| crystal | space group | functional | remark | magnetic moment per atom [μ_B/atom] | measured |
|---|---|---|---|---|---|
| H$_{6}$MnV$_{2}$ | I4/mmm, #139 | DFT (r2SCAN) | - | 0.0 | - |
| GaN$_{2}$Ti | R$\bar{3}$m, #166 | DFT (r2SCAN) | - | 0.0 | - |
| Fe$_{12}$Li$_{11}$MgS$_{12}$Se$_{12}$ | C2, #5 | r2SCAN+rVV10 | - | 0.0 | - |
| HgI$_{6}$W | P4$_{2}$/mcm, #132 | r2SCAN+rVV10 | - | 0.0 | - |
| Cu$_{3}$O$_{3}$Sc | I4$_{1}$32, #214 | DFT (r2SCAN) | - | 0.0 | - |
| Se$_{5}$SiV$_{2}$ | P$\bar{1}$, #2 | r2SCAN+rVV10 | - | 0.3 | - |
| AsC$_{3}$Sb$_{5}$ | C2/m, #12 | r2SCAN+rVV10 | - | 0.0 | - |
| O$_{6}$Sc$_{3}$Tm | F$\bar{4}$3m, #216 | DFT (r2SCAN) | 4f moments left out | 0.0 | - |
| ordered Ba$_{0.5}$Ca$_{0.5}$S | Pnma, #62 | DFT (r2SCAN) | - | 0.0 | - |
| C$_{2}$LaSc | Pm, #6 | r2SCAN+rVV10 | - | 0.0 | - |
| Ba2PI | R-3m | DFT (r2SCAN) | - | 0.0 | - |
| Nb$_{2}$O$_{5}$Ru$_{2}$ | P2$_{1}$/m, #11 | DFT (r2SCAN) | - | 0.0 | - |
| N$_{2}$TiZn | I$\bar{4}$2d, #122 | DFT (r2SCAN) | - | 0.0 | - |
| L12 Fe3Al | Pm-3m | revTPSS | - | 1.7 | Fe3Al (Fm-3m): saturation moment per atom 1.3 μB |
| Ca3TeSe2 | P-3m1 | DFT (r2SCAN) | - | 0.0 | - |
| Co$_{3}$Fe$_{7}$GeO$_{16}$Zn | Cm, #8 | r2SCAN+U | - | 0.8 | - |
| AlSe$_{3}$Ti | Pnma, #62 | r2SCAN+rVV10 | - | 0.0 | - |
| Bi3GaSe6 | C2 | r2SCAN+rVV10 | - | 0.0 | - |
| Mn$_{2}$Na$_{3}$P$_{3}$ | P2$_{1}$, #4 | DFT (r2SCAN) | - | 0.0 | - |
| Cr$_{2}$S$_{5}$Y$_{2}$ | P2$_{1}$/m, #11 | r2SCAN+rVV10 | - | 0.0 | - |
| As$_{3}$Sc$_{3}$Sr | P4/mmm, #123 | DFT (r2SCAN) | the magnetic order is undecided | 0.1 | - |
| Co$_{3}$V$_{5}$Y | P3m1, #156 | DFT (r2SCAN) | the magnetic order is undecided | 0.1 | - |
| Mo$_{6}$N$_{9}$Ni$_{2}$ | P6$_{3}$/mcm, #193 | DFT (r2SCAN) | - | 0.0 | - |
| In$_{5}$Pd$_{7}$ | P$\bar{1}$, #2 | DFT (r2SCAN) | - | 0.0 | - |
| MnRu$_{2}$Se$_{5}$ | P2$_{1}$, #4 | r2SCAN+rVV10 | - | 0.0 | - |
| NdNiSb | F-43m | DFT (r2SCAN) | 4f moments left out | 0.0 | - |
| RbK2NaRu2O8 | P21/c | DFT (r2SCAN) | - | 0.0 | - |
| KMoNbO$_{6}$ | P4$_{1}$, #76 | r2SCAN+rVV10 | - | 0.0 | - |
| MnFeN2 | P-4m2 | DFT-PBEsol | - | 0.2 | - |
| BiCo$_{2}$Ir | P$\bar{3}$, #147 | r2SCAN+rVV10 | the magnetic order is undecided | 0.9 | - |
| WMn2B4 | Immm | DFT (r2SCAN) | - | 0.6 | - |
| BiGe$_{2}$La$_{4}$OSr | I4/mcm, #140 | DFT (r2SCAN) | - | 0.0 | - |